{"formula": "near-interface interstitial H atom in the HfO₂-on-GaAs(110) stack", "case": "6.2 Å into the GaAs from interface 2, the lower (110) face of GaAs against HfO2, bonded to 1 As + 1 Ga at charge +1, bonded to 1 Ga at charge -1", "xc": "TASK", "remark": "one site in one model; a metastable level in HSE06; the same calculation in HSE06 missed its lab check", "defect transition level (0/-1) above E_V of GaAs [eV]": 0.20}
{"formula": "O vacancy with added F near the interface of Al₂O₃ on GaAs(001) terminated by Ga", "case": "0.1 Å into the amorphous Al2O3 from interface 1, the upper cation-terminated (001) face of GaAs against Al2O3", "xc": "HISS", "remark": "one site in one model; one charge is only metastable; the same calculation in HSE06 missed its lab check", "defect transition level (+1/0) above E_V of GaAs [eV]": 2.11}
{"formula": "near-interface P vacancy in a pseudomorphic In₀.₅Ga₀.₅P/GaAs(001) heterostructure", "case": "distance into In₀.₅Ga₀.₅P from interface 1: 6.3 Å, first coordination shell of 2 Ga and 2 In", "xc": "TASK", "remark": "one site in one model; a metastable level in HSE06; includes a wider rearrangement of the stack; the same calculation in HSE06 missed its lab check", "defect transition level (-2/-3) above E_V of GaAs [eV]": 1.33}